Calculated properties

1. Mg2CdZn3Te6 in #156: r2SCAN volume 31.4 Å³/atom
2. aluminium monoxide in #44: SG4 volume 14.6 Å³/atom
3. WIn2PO8 in #65: PET-MAD-S 1.6 (machine-learned potential) volume 10.9 Å³/atom
4. Zr2Pd3Ag in #99: PBEsol volume 17.1 Å³/atom